| crystal | case | method | bond length of the newly formed N–La bond in the product state [Å] |
|---|---|---|---|
| (0001) facet of LaF₃ | ligand transfer F* + Al(NMe2)3 → NMe2* + AlF(NMe2)2, which hands NMe2 to a top La atom (originally bonded to 9 F), 1.33 nm² cell | r2SCAN+rVV10 | 2.62 |